bond scission of adsorbed CH2N that gives HCN* and H* on molybdenum (110) by RPBE//rev-vdW-DF2 (remark: not checked against measurements) -> ΔE of reaction with adsorbates at infinite separation -0.59 eV
otherwise H-saturated Si(001)(2×1) containing rebonded SB steps, reaction Ge2H6(g) → GeH3* + GeH3* (dissociative adsorption) at the two atoms of the upper terrace's last dimer (bare Si and bare Si), 4.73 nm² cell by HSE06-D3(BJ)//r²SCAN+rVV10 with a ωB97M-V cluster correction (remark: not checked against measurements; other bonds change too; the product isn't quite the equation's) -> product energy referenced to the separated reactants -1.40 eV
bond scission of adsorbed NH2NH that gives NH2N* and H* on ruthenium (10-11) by r²SCAN+rVV10//rev-vdW-DF2 (remark: not checked against measurements) -> ΔE of reaction with adsorbates at infinite separation -0.13 eV
clean Si(001)-(2×1) under −3.0% biaxial strain, reaction Sn (adatom) + Si (top layer) → Sn (top layer) + Si (adatom) (an adatom's exchange into the top layer), 2.22 nm² cell by HSE06-D3(BJ)//r²SCAN+rVV10 (remark: not checked against measurements) -> net energy change on reaction, ΔE 0.64 eV, ΔEr (product at best site found) 0.28 eV
amorphous SiO2 with 4.1×10¹⁴ OH/cm², reaction O-H* + Ta(NMe2)5 → O-Ta(NMe2)4* + HNMe2 (Ta(NMe2)5 = pentakis(dimethylamido)tantalum) at a full inhibitor layer of (dimethylamino)trimethylsilane (bound by SiMe3(NMe2) + H* → SiC3H9* + C2H7N; 2.8 per nm²), 1.45 nm² cell by ωB97M-V//r²SCAN+rVV10 (remark: not checked against measurements; one patch of a glass that a learned potential made; the slab has a lower form) -> reaction energy to the adsorbed products, relative to the separated reactants 1.97 eV, reaction energy including product desorption, relative to the separated reactants 1.19 eV
the reaction Ru(CH3NC(CH3)NCH2)(Me-amd)(CO)2* → Ru(Me-amd)(CO)2* + CH3NC(CH3)NCH2* on Al-terminated RuAl(100), Me-amd: N,N'-dimethylacetamidinate by r²SCAN+rVV10//rev-vdW-DF2 (remark: this method puts whole depositions too far uphill) -> ΔE of reaction with adsorbates at infinite separation -1.38 eV
reaction iPr-dad* → CH3CH(CH3)NCHCHNC(CH3)CH3* + H* on Ni/Si-terminated NiSi(111), iPr-dad: 1,4-diisopropyl-1,4-diazabutadiene by optB88-vdW//rev-vdW-DF2 (remark: not checked against measurements; the surface itself rearranges) -> ΔE of reaction with adsorbates at infinite separation 0.22 eV
the reaction SiH3N(CH3)2* → N(CH3)2* + SiH3* on Si-terminated C49-TiSi2(021) (axes a < c < b) by optB88-vdW//rev-vdW-DF2 (remark: not checked against measurements; the surface itself rearranges) -> ΔE of reaction with adsorbates at infinite separation -0.69 eV
CH3CHCH2* → CH3CCH2* + H* step on the Ni-terminated δ-Ni2Si(100) slab (axes b < a < c) by r²SCAN+rVV10//rev-vdW-DF2 (remark: not checked against measurements) -> ΔE of reaction with adsorbates at infinite separation 0.56 eV
amorphous Al2O3 with 7.2×10¹⁴ OH/cm², reaction C3H9OSi* + H2 → C3H10OSi + H* at a full inhibitor layer of chlorotrimethylsilane (bound by SiMe3Cl + H* → SiC3H9* + HCl; 2.7 per nm²), 1.11 nm² cell by HSE06-D3(BJ)//r²SCAN+rVV10 (remark: r2SCAN+rVV10 missed its lab check on layers' densities and losses; one patch of a glass that a learned potential made; other bonds change too; the slab has a lower form) -> reaction energy to the adsorbed products, relative to the separated reactants 0.88 eV, reaction energy including product desorption, relative to the separated reactants 2.23 eV, ΔE_des (gaseous product) 1.35 eV
elementary step cyclo[CH(SiCl)CHCHCHCH]_ads → Cp_ads + SiCl_ads at the cobalt/silicon-terminated CoSi(100) surface by optB88-vdW//rev-vdW-DF2 (remark: not checked against measurements) -> ΔE of reaction with adsorbates at infinite separation 0.22 eV
clean tungsten (110) surface, reaction MoCp2H2 → MoH(C5H5)2* + H* (MoCp2H2 = bis(cyclopentadienyl)dihydridomolybdenum) at a full inhibitor layer of bis(dimethylamino)dimethylsilane (bound by SiMe2(NMe2)2 → SiC4H12N* + C2H6N*; 1.3 per nm²), 1.48 nm² cell by optB88-vdW//r²SCAN+rVV10 (remark: not checked against measurements; the inhibitors move aside, over an unknown barrier) -> reaction energy to the adsorbed products, relative to the separated reactants 0.89 eV
amorphous Si3N4 film surface with NH2 and NH site densities of 4.3 and 4.3 nm⁻², respectively, reaction N-H* + IMe → N* and (IMe·H)* (IMe = 1,3-dimethylimidazol-2-ylidene), 1.16 nm² cell by r²SCAN+rVV10 (remark: not checked against measurements; its edge-sharing tetrahedra may be unusually reactive; one patch of a glass that a learned potential made; the slab has a lower form) -> reaction energy to the adsorbed products, relative to the separated reactants -0.59 eV
amorphous RuO2 film on Ru(0001) bearing 3.8 OH/nm² (model of the native oxide on Ru), reaction O-H* + MoOF4 → O-MoOF3* + HF, 1.57 nm² cell by RPBE//r²SCAN+rVV10 (remark: not checked against measurements; its electronic state is in doubt; one patch of a glass that a learned potential made) -> reaction energy to the adsorbed products, relative to the separated reactants 0.10 eV, reaction energy including product desorption, relative to the separated reactants 0.23 eV, overall reaction energy, separated reactants to separated products (annealed surface) 0.03 eV, ΔE_des (gaseous product) 0.13 eV
reaction Ni(iPr-dad)2* + O* → Ni(CH3CH(CH3)NCHCHNC(CH3)CH3)(iPr-dad)* + OH* on Ni(111), iPr-dad: 1,4-diisopropyl-1,4-diazabutadiene by r²SCAN+rVV10//rev-vdW-DF2 (remark: this method puts whole depositions too far uphill; its magnetic state may differ from rev-vdW-DF2's) -> ΔE of reaction with adsorbates at infinite separation -1.24 eV
WOI4* → WOI3* + I* on the Si-terminated tetragonal WSi2(112) surface by rev-vdW-DF2 (remark: this method puts whole depositions too far uphill; the surface itself rearranges) -> ΔE of reaction with adsorbates at infinite separation -1.03 eV
CHC* + O* → C2* + OH* on Pt(111) by rev-vdW-DF2 (remark: not checked against measurements) -> ΔE of reaction with adsorbates at infinite separation 0.86 eV
the reaction CHCCCHCHC* → CCHCHCCC* + H* on Al/Ir-terminated IrAl(110) by RPBE//rev-vdW-DF2 (remark: not checked against measurements) -> ΔE of reaction with adsorbates at infinite separation -0.06 eV
acac* + H2O* → Hacac* + OH* on Ir(211), Hacac: acetylacetone (enol), acac: acetylacetonate by r²SCAN+rVV10//rev-vdW-DF2 (remark: not checked against measurements) -> ΔE of reaction with adsorbates at infinite separation -0.18 eV
Al(CH3)3Cl + Ti(CH3)Cl2 → Ti(CH3)2Cl2 + Al(CH3)2Cl reaction with all species adsorbed on Al-terminated Al3Ti(110) by optB88-vdW//rev-vdW-DF2 (remark: this method puts whole depositions too far uphill; an adsorbate has partly split) -> ΔE of reaction with adsorbates at infinite separation -0.50 eV
elementary step Al(N(CH3)2)2F* → Al(N(CH3)2)2* + F* over the Al–Rh-terminated (110) surface of RhAl by r²SCAN+rVV10//rev-vdW-DF2 (remark: this method puts whole depositions too far uphill) -> ΔE of reaction with adsorbates at infinite separation 0.88 eV
clean copper (111) surface, reaction AlMe3 → AlMe2* + Me* (AlMe3 = trimethylaluminium) at a full inhibitor layer of butanethiol (bound by BuSH → C4H9S* + ½ H2; 6.1 per nm²), 1.48 nm² cell by optB88-vdW//r²SCAN+rVV10 (remark: not checked against measurements; the inhibitors move aside, over an unknown barrier) -> reaction energy to the adsorbed products, relative to the separated reactants 2.67 eV
amorphous HfO2 with 6.7 OH per nm², reaction [C6H6N]* + MoCl5 → Cl* + [C6H6N]MoCl4 at a full inhibitor layer of aniline (bound by aniline + OH* → C6H6N* + H2O; 4.2 per nm²), 1.19 nm² cell by r²SCAN+rVV10 (remark: not checked against measurements; one patch of a glass that a learned potential made) -> reaction energy to the adsorbed products, relative to the separated reactants -1.84 eV
bond scission of adsorbed CH2CHCO that gives CHCHCO* and H* on cobalt (0001) by RPBE//rev-vdW-DF2 (remark: not checked against measurements) -> ΔE of reaction with adsorbates at infinite separation -0.06 eV
the reaction MoCl* + H* → Mo* + HCl* on Si-terminated Mo5Si3(110) by rev-vdW-DF2 (remark: this method puts whole depositions too far uphill) -> ΔE of reaction with adsorbates at infinite separation 2.50 eV
bond scission of adsorbed PF2O that gives PF2* and O* on rhodium (111) by rev-vdW-DF2 (remark: not checked against measurements) -> ΔE of reaction with adsorbates at infinite separation 0.24 eV
surface reaction SiHN(CH3)2(ad) → N(CH3)2(ad) + SiH(ad) on Si-terminated MoSi2(10-11) (hexagonal phase) by rev-vdW-DF2 (remark: not checked against measurements) -> ΔE of reaction with adsorbates at infinite separation -0.05 eV
reaction TiCpCl* → TiCl* + (Cp)* on Al-terminated γ-TiAl(110) by optB88-vdW//rev-vdW-DF2 (remark: this method puts whole depositions too far uphill) -> ΔE of reaction with adsorbates at infinite separation 1.40 eV
CHOH_ad → COH_ad + H_ad on the (010) facet of ScSi terminated by both Sc and Si (axis lengths c < a < b) by optB88-vdW//rev-vdW-DF2 (remark: not checked against measurements; the program warned about an electronic state) -> ΔE of reaction with adsorbates at infinite separation 0.02 eV
the reaction CH2C* → CHC* + H* on Si-terminated Mo3Si(110) by rev-vdW-DF2 (remark: not checked against measurements) -> ΔE of reaction with adsorbates at infinite separation 0.57 eV
the reaction TaCl4* → TaCl3* + Cl* on Si-terminated TaSi2(10-12) by r²SCAN+rVV10//rev-vdW-DF2 (remark: this method puts whole depositions too far uphill; the surface itself rearranges) -> ΔE of reaction with adsorbates at infinite separation -0.99 eV
loss of a single I ligand (Al(acac)I2* → Al(acac)I* + I*) on NiAl(110) with mixed Al/Ni termination, acac: acetylacetonate by r²SCAN+rVV10//rev-vdW-DF2 (remark: this method puts whole depositions too far uphill) -> ΔE of reaction with adsorbates at infinite separation -0.91 eV